We ran DFT (PBEsol) on γ-TiCu [P4/nmm] and found that its DOS within ~0.2 eV of EF is 0.596 states/eV per atom and its average electron speed at the Fermi level is 3.992 10⁵ m/s.